Within LAK on r2SCAN geometries, an O atom (bonded to 1 In, 1 Ga and 1 Zn; to 2 In, 1 Ga and 1 Zn without the defect; 2.57 Å from the defect) at an O vacancy holding one H (charge -1; as H on metal; the missing O was bonded to 3 In and 1 Ga; nearest metals Ga at 2.0 Å, Ga at 2.2 Å, In at 2.3 Å, In at 2.3 Å and In at 2.9 Å) in amorphous InGaZnO4 (remark: such values missed their lab check; a learned potential made the glass; metals trap two of the electrons, and in HSE06 such forms are almost never as stable as charge +1; includes a lasting rearrangement of the glass) is found to have a C_Q(¹⁷O) of 4.69 MHz.